| Formula | Space group | Functional | Remark | Result |
|---|---|---|---|---|
| BaTaTeO$_{6}$ | #163 | r2SCAN | metallic, and in good metals electrons carry most of the heat | K/G 3.18; longitudinal sound velocity 4.46 km/s; transverse acoustic velocity 2.10 km/s; mean sound speed 2.36 km/s; Debye characteristic temperature 278 K; minimal lattice thermal conductivity (k$_{min}$) 0.75 W m⁻¹ K⁻¹ |
| Hf$_{3}$Zr$_{2}$Ge$_{3}$ | #193 | r2SCAN | - | magnitude of the Zr quadrupole coupling constant 17.6 MHz; highest Zr NQR frequency 5.27 MHz; V$_{zz}$ at the Ge nucleus 7.20 ×10²¹ V/m²; EFG asymmetry (Ge) 0.91; magnitude of the Ge quadrupole coupling constant 34.1 MHz; highest Ge NQR frequency 5.29 MHz |
| LaCrSbO$_{6}$ | #9 | r²SCAN+U | - | VB1–VB2 splitting in the spin channel of the VBM 0.00 eV |
| Tl$_{2}$SiSe$_{3}$ | #2 | r²SCAN+rVV10 shifted to the HSE06 gap | - | calculated excess of the optical onset over the energy gap 0.36 eV; direct absorption onset at α = 10 μm⁻¹ 2.72 eV; linear absorption coefficient (direct transitions, 589 nm) 0.00 per μm; η$_{max}$ of an ideal 0.5 μm thick solar cell (direct transitions only) 13.0 % |
| SrCaPdAl | R3m | r²SCAN+rVV10 | - | average partial charge on strontium by Bader partitioning 1.10 e; average partial charge on calcium by Bader partitioning 0.93 e; average partial charge on palladium by Bader partitioning -2.63 e; average partial charge on aluminum by Bader partitioning 0.60 e |
| BaIn$_{2}$P$_{2}$ | #166 | r²SCAN+rVV10 | - | formation energy from the elements -0.76 eV atom⁻¹ |
| Y$_{2}$NiSb | #38 | r2SCAN | - | abs. cross section per particle volume (small sphere in water, 400–700 nm) 20 μm²/μm³; abs. cross section per particle volume (small sphere in water, 700–1350 nm) 6.1 μm²/μm³ |
| Ir$_{2}$TiAl | #139 | r2SCAN | - | calculated band-gap energy (incl. SOC) 0.00 eV |